At the r2SCAN+U level, CrInO6Sr3 (space group No. 167) shows a r.m.s. amplitude of thermal vibration of O along the c-axis at T = 298 K of 0.075 Å and a √⟨u_⊥c²⟩ of O at 298 K of 0.082 Å.
At the r2SCAN meta-GGA level, atacamite copper oxychloride shows a √⟨u_a²⟩ of H at 298 K of 0.160 Å, a root mean square displacement (RMSD) of H along the crystallographic b axis at 298 K of 0.147 Å, a r.m.s. amplitude of thermal vibration of H along the c-axis at T = 298 K of 0.172 Å, a √⟨u_a²⟩ of Cl at 298 K of 0.110 Å, a root mean square displacement (RMSD) of Cl along the crystallographic b axis at 298 K of 0.127 Å and a r.m.s. amplitude of thermal vibration of Cl along the c-axis at T = 298 K of 0.126 Å.
At the r2SCAN meta-GGA level, CuNbO3 (space group No. 14) shows a √⟨u_a²⟩ of O at 298 K of 0.088 Å, a root mean square displacement (RMSD) of O along the crystallographic b axis at 298 K of 0.085 Å and a r.m.s. amplitude of thermal vibration of O along the c-axis at T = 298 K of 0.089 Å.
According to r2SCAN meta-GGA, niobium phosphide (space group No. 109) has a r.m.s. amplitude of thermal vibration of Nb along the c-axis at T = 298 K of 0.052 Å, a √⟨u_⊥c²⟩ of Nb at 298 K of 0.050 Å, a r.m.s. amplitude of thermal vibration of P along the c-axis at T = 298 K of 0.060 Å and a √⟨u_⊥c²⟩ of P at 298 K of 0.058 Å.
According to r2SCAN+U, As2BaO8V (space group No. 14) has a √⟨u_a²⟩ of Ba at 298 K of 0.128 Å, a root mean square displacement (RMSD) of Ba along the crystallographic b axis at 298 K of 0.114 Å, a r.m.s. amplitude of thermal vibration of Ba along the c-axis at T = 298 K of 0.105 Å, a √⟨u_a²⟩ of V at 298 K of 0.091 Å, a root mean square displacement (RMSD) of V along the crystallographic b axis at 298 K of 0.083 Å and a r.m.s. amplitude of thermal vibration of V along the c-axis at T = 298 K of 0.087 Å.
According to r2SCAN meta-GGA, scandium(III) sulfide (space group No. 12) has a √⟨u_a²⟩ of Sc at 298 K of 0.084 Å, a root mean square displacement (RMSD) of Sc along the crystallographic b axis at 298 K of 0.082 Å, a r.m.s. amplitude of thermal vibration of Sc along the c-axis at T = 298 K of 0.091 Å, a √⟨u_a²⟩ of S at 298 K of 0.083 Å, a root mean square displacement (RMSD) of S along the crystallographic b axis at 298 K of 0.083 Å and a r.m.s. amplitude of thermal vibration of S along the c-axis at T = 298 K of 0.085 Å.
At the r2SCAN meta-GGA level, AlO4RbSi (space group No. 33) shows a √⟨u_a²⟩ of Si at 298 K of 0.084 Å, a root mean square displacement (RMSD) of Si along the crystallographic b axis at 298 K of 0.079 Å, a r.m.s. amplitude of thermal vibration of Si along the c-axis at T = 298 K of 0.075 Å, a √⟨u_a²⟩ of O at 298 K of 0.120 Å, a root mean square displacement (RMSD) of O along the crystallographic b axis at 298 K of 0.124 Å and a r.m.s. amplitude of thermal vibration of O along the c-axis at T = 298 K of 0.103 Å.
At the r2SCAN+rVV10 level, silver indium telluride (space group No. 122) shows a r.m.s. amplitude of thermal vibration of Ag along the c-axis at T = 298 K of 0.183 Å, a √⟨u_⊥c²⟩ of Ag at 298 K of 0.187 Å, a r.m.s. amplitude of thermal vibration of In along the c-axis at T = 298 K of 0.133 Å, a √⟨u_⊥c²⟩ of In at 298 K of 0.140 Å, a r.m.s. amplitude of thermal vibration of Te along the c-axis at T = 298 K of 0.141 Å and a √⟨u_⊥c²⟩ of Te at 298 K of 0.136 Å.
At the r2SCAN meta-GGA level, Ir3Zr5 (space group No. 193) shows a r.m.s. amplitude of thermal vibration of Zr along the c-axis at T = 298 K of 0.073 Å, a √⟨u_⊥c²⟩ of Zr at 298 K of 0.082 Å, a r.m.s. amplitude of thermal vibration of Ir along the c-axis at T = 298 K of 0.091 Å and a √⟨u_⊥c²⟩ of Ir at 298 K of 0.073 Å.
At the r2SCAN meta-GGA level, Be8Na5O11Rb (space group No. 2) shows a √⟨u_a²⟩ of Rb at 298 K of 0.108 Å, a root mean square displacement (RMSD) of Rb along the crystallographic b axis at 298 K of 0.122 Å, a r.m.s. amplitude of thermal vibration of Rb along the c-axis at T = 298 K of 0.093 Å, a √⟨u_a²⟩ of Na at 298 K of 0.138 Å, a root mean square displacement (RMSD) of Na along the crystallographic b axis at 298 K of 0.141 Å and a r.m.s. amplitude of thermal vibration of Na along the c-axis at T = 298 K of 0.148 Å.
According to r2SCAN meta-GGA, calcium magnesium silicide (space group No. 62) has a √⟨u_a²⟩ of Ca at 298 K of 0.096 Å, a root mean square displacement (RMSD) of Ca along the crystallographic b axis at 298 K of 0.099 Å, a r.m.s. amplitude of thermal vibration of Ca along the c-axis at T = 298 K of 0.097 Å, a √⟨u_a²⟩ of Mg at 298 K of 0.100 Å, a root mean square displacement (RMSD) of Mg along the crystallographic b axis at 298 K of 0.092 Å and a r.m.s. amplitude of thermal vibration of Mg along the c-axis at T = 298 K of 0.095 Å.
According to r2SCAN+U, BaF5Mn (space group No. 19) has a √⟨u_a²⟩ of F at 298 K of 0.134 Å, a root mean square displacement (RMSD) of F along the crystallographic b axis at 298 K of 0.126 Å and a r.m.s. amplitude of thermal vibration of F along the c-axis at T = 298 K of 0.122 Å.
According to r2SCAN+U+rVV10, Cl5Mn2Rb (space group No. 63) has a √⟨u_a²⟩ of Cl at 298 K of 0.145 Å, a root mean square displacement (RMSD) of Cl along the crystallographic b axis at 298 K of 0.129 Å and a r.m.s. amplitude of thermal vibration of Cl along the c-axis at T = 298 K of 0.134 Å.
At the r2SCAN+rVV10 level, Cs2Ge2S5 (space group No. 15) shows a √⟨u_a²⟩ of Cs at 298 K of 0.183 Å, a root mean square displacement (RMSD) of Cs along the crystallographic b axis at 298 K of 0.182 Å, a r.m.s. amplitude of thermal vibration of Cs along the c-axis at T = 298 K of 0.168 Å, a √⟨u_a²⟩ of Ge at 298 K of 0.141 Å, a root mean square displacement (RMSD) of Ge along the crystallographic b axis at 298 K of 0.138 Å and a r.m.s. amplitude of thermal vibration of Ge along the c-axis at T = 298 K of 0.141 Å.
According to r2SCAN meta-GGA, foordite (tin niobate) has a √⟨u_a²⟩ of O at 298 K of 0.085 Å, a root mean square displacement (RMSD) of O along the crystallographic b axis at 298 K of 0.087 Å and a r.m.s. amplitude of thermal vibration of O along the c-axis at T = 298 K of 0.085 Å.
At the r2SCAN meta-GGA level, NaBeSb (space group P63/mmc) shows a r.m.s. amplitude of thermal vibration of Na along the c-axis at T = 298 K of 0.145 Å, a √⟨u_⊥c²⟩ of Na at 298 K of 0.159 Å, a r.m.s. amplitude of thermal vibration of Be along the c-axis at T = 298 K of 0.143 Å, a √⟨u_⊥c²⟩ of Be at 298 K of 0.096 Å, a r.m.s. amplitude of thermal vibration of Sb along the c-axis at T = 298 K of 0.138 Å and a √⟨u_⊥c²⟩ of Sb at 298 K of 0.083 Å.
According to r2SCAN+rVV10, copper sulfate (space group No. 11) has a √⟨u_a²⟩ of Cu at 298 K of 0.130 Å, a root mean square displacement (RMSD) of Cu along the crystallographic b axis at 298 K of 0.121 Å, a r.m.s. amplitude of thermal vibration of Cu along the c-axis at T = 298 K of 0.132 Å, a √⟨u_a²⟩ of S at 298 K of 0.104 Å, a root mean square displacement (RMSD) of S along the crystallographic b axis at 298 K of 0.117 Å and a r.m.s. amplitude of thermal vibration of S along the c-axis at T = 298 K of 0.111 Å.
According to r2SCAN+U, CoO6PdY2 (space group No. 14) has a √⟨u_a²⟩ of Pd at 298 K of 0.055 Å, a root mean square displacement (RMSD) of Pd along the crystallographic b axis at 298 K of 0.053 Å, a r.m.s. amplitude of thermal vibration of Pd along the c-axis at T = 298 K of 0.055 Å, a √⟨u_a²⟩ of O at 298 K of 0.079 Å, a root mean square displacement (RMSD) of O along the crystallographic b axis at 298 K of 0.076 Å and a r.m.s. amplitude of thermal vibration of O along the c-axis at T = 298 K of 0.082 Å.
According to r2SCAN+U, MnO6Sn2Zn (space group No. 146) has a r.m.s. amplitude of thermal vibration of O along the c-axis at T = 298 K of 0.085 Å and a √⟨u_⊥c²⟩ of O at 298 K of 0.075 Å.
At the r2SCAN meta-GGA level, BO20P5Sr6 (space group No. 120) shows a r.m.s. amplitude of thermal vibration of Sr along the c-axis at T = 298 K of 0.086 Å, a √⟨u_⊥c²⟩ of Sr at 298 K of 0.100 Å, a r.m.s. amplitude of thermal vibration of B along the c-axis at T = 298 K of 0.082 Å, a √⟨u_⊥c²⟩ of B at 298 K of 0.079 Å, a r.m.s. amplitude of thermal vibration of P along the c-axis at T = 298 K of 0.078 Å and a √⟨u_⊥c²⟩ of P at 298 K of 0.082 Å.
At the r2SCAN meta-GGA level, CaO3Rh (space group No. 63) shows a √⟨u_a²⟩ of Ca at 298 K of 0.066 Å, a root mean square displacement (RMSD) of Ca along the crystallographic b axis at 298 K of 0.077 Å, a r.m.s. amplitude of thermal vibration of Ca along the c-axis at T = 298 K of 0.082 Å, a √⟨u_a²⟩ of Rh at 298 K of 0.049 Å, a root mean square displacement (RMSD) of Rh along the crystallographic b axis at 298 K of 0.055 Å and a r.m.s. amplitude of thermal vibration of Rh along the c-axis at T = 298 K of 0.053 Å.
At the r2SCAN meta-GGA level, iron trigallide (space group No. 136) shows a r.m.s. amplitude of thermal vibration of Fe along the c-axis at T = 298 K of 0.062 Å, a √⟨u_⊥c²⟩ of Fe at 298 K of 0.057 Å, a r.m.s. amplitude of thermal vibration of Ga along the c-axis at T = 298 K of 0.091 Å and a √⟨u_⊥c²⟩ of Ga at 298 K of 0.084 Å.
At the r2SCAN meta-GGA level, YSbF8 (space group P21/m) shows a √⟨u_a²⟩ of F at 298 K of 0.124 Å, a root mean square displacement (RMSD) of F along the crystallographic b axis at 298 K of 0.132 Å and a r.m.s. amplitude of thermal vibration of F along the c-axis at T = 298 K of 0.124 Å.
At the r2SCAN meta-GGA level, Cl2Cu2O6SrTe2 (space group No. 4) shows a √⟨u_a²⟩ of Sr at 298 K of 0.087 Å, a root mean square displacement (RMSD) of Sr along the crystallographic b axis at 298 K of 0.109 Å, a r.m.s. amplitude of thermal vibration of Sr along the c-axis at T = 298 K of 0.115 Å, a √⟨u_a²⟩ of Cu at 298 K of 0.093 Å, a root mean square displacement (RMSD) of Cu along the crystallographic b axis at 298 K of 0.109 Å and a r.m.s. amplitude of thermal vibration of Cu along the c-axis at T = 298 K of 0.103 Å.
At the r2SCAN meta-GGA level, B19 TiAu (space group Pmma) shows a √⟨u_a²⟩ of Ti at 298 K of 0.080 Å, a root mean square displacement (RMSD) of Ti along the crystallographic b axis at 298 K of 0.084 Å, a r.m.s. amplitude of thermal vibration of Ti along the c-axis at T = 298 K of 0.076 Å, a √⟨u_a²⟩ of Au at 298 K of 0.074 Å, a root mean square displacement (RMSD) of Au along the crystallographic b axis at 298 K of 0.082 Å and a r.m.s. amplitude of thermal vibration of Au along the c-axis at T = 298 K of 0.076 Å.
At the r2SCAN+rVV10 level, ZnGa2Te2Se2 (space group P1) shows a √⟨u_a²⟩ of Te at 298 K of 0.106 Å, a root mean square displacement (RMSD) of Te along the crystallographic b axis at 298 K of 0.102 Å, a r.m.s. amplitude of thermal vibration of Te along the c-axis at T = 298 K of 0.104 Å, a √⟨u_a²⟩ of Se at 298 K of 0.103 Å, a root mean square displacement (RMSD) of Se along the crystallographic b axis at 298 K of 0.107 Å and a r.m.s. amplitude of thermal vibration of Se along the c-axis at T = 298 K of 0.100 Å.
At the r2SCAN+U level, NaFeO2 (space group Pna21) shows a √⟨u_a²⟩ of Na at 298 K of 0.119 Å, a root mean square displacement (RMSD) of Na along the crystallographic b axis at 298 K of 0.107 Å, a r.m.s. amplitude of thermal vibration of Na along the c-axis at T = 298 K of 0.128 Å, a √⟨u_a²⟩ of Fe at 298 K of 0.083 Å, a root mean square displacement (RMSD) of Fe along the crystallographic b axis at 298 K of 0.082 Å and a r.m.s. amplitude of thermal vibration of Fe along the c-axis at T = 298 K of 0.087 Å.
According to r2SCAN+U, gamma-cobalt metavanadate (space group No. 2) has a √⟨u_a²⟩ of Co at 298 K of 0.085 Å, a root mean square displacement (RMSD) of Co along the crystallographic b axis at 298 K of 0.074 Å, a r.m.s. amplitude of thermal vibration of Co along the c-axis at T = 298 K of 0.068 Å, a √⟨u_a²⟩ of V at 298 K of 0.071 Å, a root mean square displacement (RMSD) of V along the crystallographic b axis at 298 K of 0.065 Å and a r.m.s. amplitude of thermal vibration of V along the c-axis at T = 298 K of 0.069 Å.
According to r2SCAN meta-GGA, zircon-type thulium vanadate has a r.m.s. amplitude of thermal vibration of Tm along the c-axis at T = 298 K of 0.064 Å, a √⟨u_⊥c²⟩ of Tm at 298 K of 0.068 Å, a r.m.s. amplitude of thermal vibration of V along the c-axis at T = 298 K of 0.058 Å, a √⟨u_⊥c²⟩ of V at 298 K of 0.068 Å, a r.m.s. amplitude of thermal vibration of O along the c-axis at T = 298 K of 0.085 Å and a √⟨u_⊥c²⟩ of O at 298 K of 0.097 Å.
At the r2SCAN+rVV10 level, C2H10Li2N2O8S2 (space group No. 15) shows a √⟨u_a²⟩ of O at 298 K of 0.134 Å, a root mean square displacement (RMSD) of O along the crystallographic b axis at 298 K of 0.125 Å, a r.m.s. amplitude of thermal vibration of O along the c-axis at T = 298 K of 0.125 Å, a √⟨u_a²⟩ of N at 298 K of 0.126 Å, a root mean square displacement (RMSD) of N along the crystallographic b axis at 298 K of 0.129 Å and a r.m.s. amplitude of thermal vibration of N along the c-axis at T = 298 K of 0.114 Å.
According to r2SCAN+U, monoclinic Ba2CoO7Si2 has a √⟨u_a²⟩ of Ba at 298 K of 0.090 Å, a root mean square displacement (RMSD) of Ba along the crystallographic b axis at 298 K of 0.086 Å, a r.m.s. amplitude of thermal vibration of Ba along the c-axis at T = 298 K of 0.089 Å, a √⟨u_a²⟩ of Co at 298 K of 0.083 Å, a root mean square displacement (RMSD) of Co along the crystallographic b axis at 298 K of 0.092 Å and a r.m.s. amplitude of thermal vibration of Co along the c-axis at T = 298 K of 0.079 Å.
At the r2SCAN meta-GGA level, Ca5Al2Si2N8 (space group Pbcn) shows a √⟨u_a²⟩ of Ca at 298 K of 0.082 Å, a root mean square displacement (RMSD) of Ca along the crystallographic b axis at 298 K of 0.078 Å, a r.m.s. amplitude of thermal vibration of Ca along the c-axis at T = 298 K of 0.080 Å, a √⟨u_a²⟩ of Al at 298 K of 0.061 Å, a root mean square displacement (RMSD) of Al along the crystallographic b axis at 298 K of 0.057 Å and a r.m.s. amplitude of thermal vibration of Al along the c-axis at T = 298 K of 0.062 Å.